Calculated properties

Task: estimate the mBJ result for CrF3 (chromium trifluoride) (No. 167).
Answer: maximum spin magnetic moment on a single atom 2.769 μ_B
When it is measured, the ordered moment is 3 μB (rhombohedral VF3 type, for Cr, neutron diffraction).

Q: What does PBE give for the (11-20) surface plane of HfTiH4 (No. 166) (slab thickness = 4.9 Å)?
A: The WF is 3.16 eV.

Task: estimate the PBEsol result for As substituting for Sn in SnGe7 (Cm) (1 in 4).
Answer: lattice parameter a 15.11 Å, cell parameter along the b axis 4.074 Å, c 7.100 Å, average distance from the impurity site to the 4 nearest atoms 2.521 Å and lattice volume change on a per-atom basis -1.025 %

Task: estimate the r2SCAN+rVV10 result for ZrWS4 (No. 187) (remark: doubtful).
Answer: average DOS within approximately ±0.4 eV of the Fermi level 0.156 states/eV per atom

Q: What does PBE give for the (001) surface plane of TiAl2 (No. 141) (slab thickness = 12.1 Å)?
A: The average DOS within approximately ±0.2 eV of the Fermi level is 0.472 states/eV per atom.

Task: estimate the LDA result for the (001) surface plane of SnS2 (tin(IV) sulfide) (No. 227) (slab thickness = 10.5 Å) (remark: doubtful: it includes the strain energy of another functional's geometry).
Answer: E_surf 0.50 J m⁻²

Task: estimate the LDA result for the (100) surface plane of InGaAlAs3 (No. 44) (slab thickness = 10.3 Å).
Answer: E_vac − E_CBM 4.38 eV

Task: estimate the PBEsol result for substitutional C on the N site (next to 2 In and 4 Sc) in ScInN2 (No. 123) (on 1 of 16 sublattice sites).
Answer: lattice parameter a 3.228 Å, c 4.579 Å, average distance from the impurity site to the 6 nearest atoms 2.283 Å and lattice volume change on a per-atom basis 0.506 %

Task: estimate the SevenNet-0 (machine-learned potential) result for substitutional Cd on the In site in epsilon-indium sulphide (on 1 of 12 sublattice sites).
Answer: substitutional energy 0.44 eV

Task: estimate the PBEsol result for substitutional Si on the In site (site 1 of 2) in InGaP2 (No. 156) (on 1 of 8 sublattice sites) (remark: doubtful).
Answer: substitutional energy 0.59 eV

Q: What does PBE+D3(BJ) give for a 2D sheet of ε-indium(II) selenide (number of layers: 1)?
A: The hole effective mass (harmonic mean over directions) is 4.774 m_e.

Task: estimate the optB88-vdW result for substitutional In on the W site in NbWSe2Te2 (No. 187) (on 1 of 4 sublattice sites) (remark: doubtful: it includes the strain energy of another functional's geometry).
Answer: substitutional energy 2.52 eV

Task: estimate the HSE06@PBE result for N substituting for O (site 2 of 3) in thortveitite-type In2Ge2O7 (C2/m) (14.3% N).
Answer: calculated max. energy gap near EF 2.195 eV, calculated energy of the lowest unoccupied state relative to the highest occupied state 2.195 eV, net spin magnetization integrated over the cell 1 μ_B and maximum spin magnetic moment on a single atom 0.295 μ_B
Experiment gives undoped In2Ge2O7 (C2/m) a band gap of 4.43 eV.

Q: What does PBE give for Mg substituting for Ag in Ag (Fm-3m) (1 in 27) (remark: doubtful)?
A: The substitutional energy is -0.81 eV.

Task: estimate the PBE result for MgCd2ZnO4 (No. 38).
Answer: E_form -1.48 eV atom⁻¹

Task: estimate the PBEsol result for a neutral vacancy on the Si sublattice in L21 Ni2MnSi (32-atom supercell).
Answer: average outward relaxation of the first-neighbor shell around the defect 0.002 Å and greatest distance moved by any host atom 0.031 Å